First-principles data

According to DFT-r2SCAN, interstitial W in zinc-blende BP (F-43m) has a nearest-neighbour distance d$_{NN}$ of W (neighbour: B), charge 0 of 2.08 Å.
At the DFT-r2SCAN level, a substitutional W impurity at the B site (W$_{\mathrm{B}}$) in cubic BAs shows a nearest-neighbour distance d$_{NN}$ of W (neighbour: B), charge +1 of 2.10 Å, a W dopant offset from the lattice site at q = +1 of 2.03 Å, a nearest-neighbour distance d$_{NN}$ of W (neighbour: B), charge 0 of 2.11 Å, a W dopant offset from the lattice site at q = 0 of 2.02 Å, a nearest-neighbour distance d$_{NN}$ of W (neighbour: B), charge -1 of 2.10 Å and a W dopant offset from the lattice site at q = -1 of 2.01 Å.